We ran DFT (PBEsol) on Y₂Ga₂Se [R3̄m] and found that its resistivity at 300 K is 40.7 μΩ cm.